compound; symmetry; system; method; density of states within about 0.4 eV of the Fermi energy [states/eV per atom]
monoclinic Sc3Pd2Zn7; C2/m; neutral antisite Sc on the Zn sublattice (Sc_Zn) (site 2 of 3), 36 atoms per supercell; HSEsol; 0.526
TaRh2Ni; P4/mmm; neutral Ni vacancy, 32-atom cell; optPBE-vdW; 0.717
delta-Al3Ni2; P-3m1; -; DFT (LDA); 0.276
tetragonal MgLa2YO; P4/mmm; -; DFT (LDA); 0.875
trigonal BaGaP2O8; P-3; -; DFT-PBEsol; 0.663
rhombohedral Au5Sn; R32; -; DFT-r2SCAN; 0.274
Ta2NbWSi8; P2/m; V substituting for Ta (site 2 of 2), 1 in 8; DFT-PBEsol; 0.253
hexagonal Ta4SnC2As; P-6m2; Zr-for-Ta substitution (Zr_Ta) (site 1 of 2), 1 out of 16; r²SCAN+SOC; 0.373
fluorite-type CoSi2; -; As-for-Co substitution (As_Co), 1 out of 8; DFT-HSE06; 0.157
rhombohedral Ba2Mg3Al; R-3m; -; SG4; 0.800
tetragonal SrAgO2; P4/mmm; neutral H interstitial (H_i), 32 atoms per supercell; MS-B86bl; 0.117
tetragonal MoPt2Cu; P4/mmm; W-for-Mo substitution (W_Mo), 1 out of 8; OFR2; 0.596